Y2CoSe2F4 (P2/m, No. 10) by r²SCAN+rVV10 -> total magnetic moment per atom 0.0 μB/atom
LiFeAl3As4 (R3m, No. 160) by r2SCAN -> total magnetic moment per atom 0.0 μB/atom
PtHfIrO6 (P42nm, No. 102) by r2SCAN -> total magnetic moment per atom 0.1 μB/atom
Au2Sn3S4 (R-3m) by r²SCAN+rVV10 -> total magnetic moment per atom 0.0 μB/atom
PtTiTe3 (R3m, No. 160) by r²SCAN+rVV10 (remark: the magnetic order is undecided) -> total magnetic moment per atom 0.0 μB/atom
GeSeS (I212121) by r²SCAN+rVV10 -> total magnetic moment per atom 0.0 μB/atom
BaHf15O31 (P1, No. 1) by r2SCAN -> total magnetic moment per atom 0.0 μB/atom
Y2MoN4 (Pnma, No. 62) by r2SCAN -> total magnetic moment per atom 0.0 μB/atom